[r²SCAN+rVV10] ZnEt2 adsorbed on bare amorphous InGaZnO4, molecular adsorption, coverage 0.86 nm⁻² (remark: one small patch, and a learned potential made the glass; at best metastable, as a reacted form is lower in r2SCAN+rVV10): minimum Zn–Zn bond length, adsorbate to surface = 2.60 Å, d_min(C_ads-Zn_surf) = 2.13 Å, d_min(Zn_ads-O_surf) = 2.08 Å, largest Zn-C bond length change upon adsorption = 0.179 Å, largest C-H bond length change upon adsorption = 0.013 Å
[r²SCAN+rVV10] ZnMe2 adsorbed on hydroxylated wurtzite ZnO(0001), with 5.6 bridging OH per nm², molecular adsorption, coverage 0.92 nm⁻² (remark: the slab has an unscreened polarization field; at best metastable, as a reacted form is lower in r2SCAN+rVV10; a bond of the surface opens): minimum Zn–Zn bond length, adsorbate to surface = 2.59 Å, d_min(C_ads-Zn_surf) = 2.28 Å, d_min(Zn_ads-O_surf) = 1.92 Å, largest Zn-C bond length change upon adsorption = 0.142 Å, largest C-H bond length change upon adsorption = 0.010 Å
[rev-vdW-DF2] atomic Zn adsorbed on Mo(110) precovered with 14.3 Zn per nm², 1.12 nm² cell: shortest bond between an Zn atom of the adsorbate and an Zn atom of the surface = 2.52 Å